Simulation summary

amorphous InGaZnO4 with a low mass density of 4.75 g cm⁻³, O atom (bonded to 3 In; 3.08 Å from the defect) at an O vacancy (charge 0; the missing O was bonded to 3 In; nearest metals In at 1.8 Å, In at 1.9 Å, In at 2.3 Å, Ga at 3.2 Å and Zn at 3.6 Å) | DFT-r2SCAN (remark: not checked against measurements; a learned potential made the glass; with the core hole its sign may differ) | ΔE_B(O 1s, initial state) with respect to the pristine-film O average: -0.17 eV | O 1s binding energy shift without final-state effects, relative to the same atom in the absence of the defect: 0.10 eV